WReSe4, 2D sheet by DFT (LDA) (remark: doubtful: it includes the strain energy of another functional's geometry) -> E_form -0.3 eV atom⁻¹
TaB2 in P-3m1, Al substituting for Ta, 1 in 18 by MACE-MPA-0 (machine-learned potential) -> ΔE_sub 1.7 eV